Task: estimate the mBEEF result for the neutral As self-interstitial (Asᵢ) in In₇PAs₄Sb₂ [P1] (28-atom cell, chemical potentials of the pure elements) (remark: doubtful: it includes the strain energy of another functional's geometry).
Answer: defect formation enthalpy ΔH_f 2.85 eV

Q: What does DFT (r2SCAN) give for Al₄Sb₃P [Imma]?
A: The volume per atom is 28.3 A^3/atom.

Task: estimate the OFR2 result for substitutional Sc on the Nb site (Sc_Nb) (6-fold site) in NbSeO₅ [P1] (site fraction 1/4) (remark: doubtful: it includes the strain energy of another functional's geometry).
Answer: ΔE_sub 0.41 eV

Q: What does hybrid DFT (HSE06) give for BiZr₈ [I4/mmm]?
A: The DOS within ~0.2 eV of E_F is 0.907 states/eV per atom.

Q: What does hybrid DFT (HSE06) give for CaSrB₄C₄ [I422]?
A: The heat of formation is -0.34 eV/atom.

Task: estimate the BEEF-vdW result for a neutral Ge vacancy defect (Vac_Ge) (site 1 of 7) in SnGe₁₃ [Imm2] (in the germanium-rich limit, using a cell of 28 atoms) (remark: doubtful: it includes the strain energy of another functional's geometry).
Answer: defect formation enthalpy ΔH_f 0.98 eV

Q: What does hybrid DFT (HSE06) give for Al₃AgAu₄Ca₂ [P-4m2]?
A: The DOS within ~0.4 eV of E_F is 0.352 states/eV per atom.

Q: What does DFT (LDA) give for the (010) face of FeGeOS [P2₁2₁2₁] (7.2 Å thick film)?
A: The net magnetic moment μ is 0.48 μB/atom.

Task: estimate the DFT (r2SCAN) result for the neutral B self-interstitial (Bᵢ) in Sc₄BBrCl₄ [C2/m] (30-atom cell, chemical potentials of the pure elements).
Answer: defect formation enthalpy ΔH_f 1.23 eV

Q: What does DFT (r2SCAN) give for substitutional Mn on the Ru site (Mn_Ru) in GaRhFeRu [F-43m] (site fraction 1/8) (remark: doubtful: it includes the strain energy of another functional's geometry)?
A: The ΔE_sub is 0.18 eV.

Task: estimate the DFT (r2SCAN) result for Ga substituting for Hg (site 3 of 4) in MgHg4Te5 [Cm] (1 in 12).
Answer: cell parameter a 8.095 angstrom, unit cell dimension b 4.670 angstrom, c-axis lattice parameter 18.75 angstrom, doped-site bond distance d_avg, averaged over the 4 nearest neighbours 2.688 angstrom and relative change in volume per atom -0.343 %

Task: estimate the HISS result for a neutral Cu-on-Zr antisite in ZrNi4Cu [F-43m] (24-atom cell).
Answer: DOS within ~0.4 eV of E_F 0.493 states/eV per atom